Computed values

* Ga$_4$Re in No. 229: PBEsol with the coupling to phonons Sommerfeld coefficient γ 7.69 mJ/(mol K²)
* KNaSe in Pnma: r2SCAN electronic permittivity 3.63
* Cd$_2$GaI$_3$Te$_2$ in No. 156: r2SCAN density 5.42 g/cm³, energy above competing phases 40 meV/atom, cohesive energy 2.24 eV/atom
* AsBCd$_3$O$_3$ in No. 161: r2SCAN density 6.36 g/cm³, energy above competing phases 65 meV/atom, cohesive energy 3.91 eV/atom
* KRhTe2 in P-3m1, element: Te: r2SCAN+rVV10, harmonic lowest optical phonon at Γ (negative if imaginary) by r2SCAN 97 cm⁻¹, highest phonon at Γ without the LO shift by r2SCAN 202 cm⁻¹, lowest phonon among the waves that double the cell (negative if imaginary) by r2SCAN 31 cm⁻¹, most imaginary phonon (negative, or 0 if there is none) by r2SCAN 0 cm⁻¹, top of the phonon spectrum by r2SCAN 204 cm⁻¹, mean phonon frequency by r2SCAN 133 cm⁻¹
* BaCaNi$_4$P$_4$ in No. 123: r2SCAN, from the optical spectrum plasma energy of the free electrons 4.13 eV
* ordered Hg$_{0.5}$Zn$_{0.5}$I$_2$ in No. 50: HSE06 calculated least direct gap 2.41 eV, calculated band gap with spin-orbit coupling 2.07 eV
* InSiHS in P21/m: r2SCAN+rVV10 energy of formation -0.21 eV per atom
* BaClN$_3$ in No. 11: r2SCAN electronic permittivity 3.08, lowest optical vibration at Γ 63 cm⁻¹, highest vibration at Γ, with the longitudinal shift 2208 cm⁻¹
* pyrite-type PtP2 in Pa-3: r2SCAN highest vibration at Γ, without the longitudinal shift 508 cm⁻¹, lowest optical vibration 129 cm⁻¹, root-mean-square frequency of the vibrations 327 cm⁻¹
* filled β-cristobalite-type CsTaN2 in Fd-3m: HSE06 energy of formation -0.95 eV per atom
* AlGaPd in No. 62: PBEsol net moment 0.00 μB per atom
* B2O3 in C2: HSE06 calculated least direct gap 8.28 eV
* AgLaSb$_2$ in No. 129: r2SCAN+rVV10 volume 26.4 Å³ per atom
* RbLiSnO2 in C2/m: r2SCAN mean electron mass 0.92 electron masses
* RaSr2Ca in P4/mmm: PBEsol volume 52.5 Å³ per atom
* Bi$_2$Br$_3$ClSb$_2$ in No. 6: r2SCAN+D4 frequency of ²⁰⁹Bi's highest NQR line 261.7 MHz
* lithium tetrathioantimonate in No. 121, temperature: 300, doping: 19: r2SCAN conductivity mass with 10¹⁹ electrons per cm³ at 300 K 1.15 mₑ, complexity factor with 10¹⁹ electrons per cm³ at 300 K 2.2, peak power factor with electrons at 300 K for 10 fs 10.4 μW/(cm K²), peak power factor with electrons at 300 K for 10 fs along the best axis 15.3 μW/(cm K²), ratio of the best axis's peak power factor with electrons at 300 K to the worst axis's at that doping 19.8, conductivity mass with 10¹⁹ holes per cm³ at 300 K 1.90 mₑ
* Br$_4$Na$_2$Sb in No. 139: r2SCAN+rVV10 (remark: the magnetic order is undecided) net moment 0.00 μB per atom
* aluminium orthovanadate in No. 152: PBEsol volume 16.6 Å³ per atom
* Cl$_{14}$Po$_3$Zr$_3$ in No. 1: HSE06+D3 net moment 0.00 μB per atom
* Be$_2$CoCu in No. 123: r2SCAN density 6.54 g/cm³, energy above competing phases 22 meV/atom, cohesive energy 4.24 eV/atom, states at Fermi level 0.36 per eV per atom
* Ca2NiFeO6 in R-3: r2SCAN+U energy of formation -1.99 eV per atom
* B$_2$BrClSe$_6$Tl$_8$ in No. 156: r2SCAN energy of formation -0.48 eV per atom